First-principles data

## BaPdInSn2 (I4mm), (100) surface, 4.8 Å film
DFT-PBEsol results
surface energy: 0.75 J m⁻²